r2SCAN+rVV10 predicts that a top Zr atom (originally bonded to 6 F; already out on the surface, 6.4 Å from its lattice site) carrying 2 HCOO (the surface has 2 F fewer) on fluorinated monoclinic ZrO2(-111), with 18.0 F per nm² (in a rebuilt form of the surface, 1.33 nm² cell) (remark: includes a rearrangement of the surface; the surface has many rebuilt forms, and lower ones may exist; the surface is metastable, as it has a lower form) has a QTAIM charge of the Zr atom of 2.82 e, a net Bader charge of all ligands of -1.29 e, a Zr atom outward displacement of -1.30 Å, a shortest zirconium–surface bond length of 2.15 Å and a number of unbroken bonds between the Zr atom and the surface of 4.
r2SCAN+rVV10 predicts that the added Zr atom (originally bonded to 6 F) carrying 4 NH2 (the surface has 4 F fewer) on β-ZrF4(100) with one added ZrF4 unit (1.54 nm² cell) (remark: a state may be metastable) has a QTAIM charge of the Zr atom of 2.65 e, a net Bader charge of all ligands of -2.16 e, a Zr atom outward displacement of -0.13 Å, a shortest zirconium–surface bond length of 2.08 Å and a number of unbroken bonds between the Zr atom and the surface of 3.
r2SCAN+rVV10 predicts that a Zr dopant on a Ge site in ordered GeSe0.25S0.75 [P-1, No. 2] (ordered alloy, 2i site coordinated by 2 S and 1 Se, mean distance 2.48 Å) has a Bader charge of the Zr atom in charge state +2 of 2.06 e and a Bader charge of the Zr atom in charge state +1 of 1.83 e.